According to vdW-DF2, Hf2NbTe2 (I4/mmm) has a formation energy from the elements of -0.47 eV/atom. At the DFT-PBEsol level, Sr2NiZnN (P4/mmm) shows a formation energy from the elements of -0.38 eV/atom. According to mBEEF, Sm6IrO12 (samarium iridium oxide) (No. 148) (remark: doubtful: it includes the strain energy of another functional's geometry) has a formation energy from the elements of -2.85 eV/atom. According to DFT (LDA), Ti3AlN (P4/mbm) (remark: doubtful: it includes the strain energy of another functional's geometry) has a formation energy from the elements of -1.16 eV/atom. At the PET-MAD-S 1.6 (machine-learned potential) level, In2Al2PBi3 (P3m1) shows a formation energy from the elements of -0.08 eV/atom. At the DFT-HSE06 level, RbKAgP (rubidium potassium silver phosphide) (No. 11) shows a formation energy from the elements of -0.36 eV/atom. According to PET-OMat-S (machine-learned potential), the Y-Zr-Ir compound Y2ZrIr3 (No. 164) has a formation energy from the elements of -0.80 eV/atom. According to DFT-r2SCAN, the Rh-Pt-Al compound RhPt2Al2 (No. 164) has a formation energy from the elements of -0.94 eV/atom.